First-principles data

## BeCd3TeSe3 [#160]
PBEsol results
B0: 54 GPa

## Ga4SeS5 [#8]
MACE-MPA-0+D3(BJ) (machine-learned potential) results
B0: 42 GPa

## ScZrMn4 [#216]
PBEsol results
B0: 194 GPa

## RbBaBi [#194]
GAM results
B0: 16 GPa

## Bi2ScAlO6 [#148]
PBEsol results
B0: 126 GPa

## Sc6Se5S [#189]
SevenNet-l3i5 (machine-learned potential) results
B0: 82 GPa

## Sr4TeSe3 [#166]
SevenNet-l3i5 (machine-learned potential) results
B0: 38 GPa

## Ga3AlAs3Bi [#160]
PBEsol results
B0: 60 GPa

## B3PAsSb [#156]
PBEsol results
B0: 132 GPa

## KAgPtF6 [#149]
PBEsol results
B0: 23 GPa

## MgZn2S2Se [I-4m2]
SOGGA results
B0: 68 GPa

## BeMg3Te4 [I-42m]
PBEsol results
B0: 41 GPa

## Tl2PdCl3Br [#38]
PBEsol results
B0: 17 GPa

## Ca3Be2Cu2As4 [#164]
PBEsol results
B0: 73 GPa

## CsBeAs [#187]
WC results
B0: 40 GPa

## Ir2Cu2Pt [#12]
PBEsol results
remark: doubtful: it relaxed to a cell whose proportions differ from the given one's by over 8%
B0: 269 GPa

## MnSb2 [I4/mcm]
PBEsol results
B0: 71 GPa

## Ni4Al3Ge [#229]
PET-OMat-S (machine-learned potential) results
B0: 157 GPa

## Zr4W [#87]
PBEsol results
B0: 106 GPa

## Sc2InGaN4 [P2/m]
PBEsol results
B0: 205 GPa

## ZrPtPdMg [#216]
SevenNet-0 (machine-learned potential) results
B0: 133 GPa

## LiTiPdGa [#216]
BEEF-vdW results
B0: 111 GPa

## SrPd2As2 [#139]
r2SCAN results
B0: 89 GPa

## WMoRu2 [#139]
PBEsol results
B0: 317 GPa

## InYScAl [#216]
PBEsol results
B0: 71 GPa

## Sc6As3Te2Se [#12]
PET-MAD-S 1.6 (machine-learned potential) results
B0: 75 GPa

## CsIBr2 [#166]
AM05 results
B0: 12 GPa

## Mg3CdO4 [#44]
PBEsol results
B0: 126 GPa

## SrZnGa2Sn [#44]
SevenNet-l3i5 (machine-learned potential) results
B0: 43 GPa

## Mg2PtSn [#194]
PBEsol results
B0: 92 GPa

## Ga5NAs4 [Imm2]
PET-OMat-S (machine-learned potential) results
B0: 68 GPa

## WVS3Te [#156]
HSE06+D3(BJ) results
B0: 68 GPa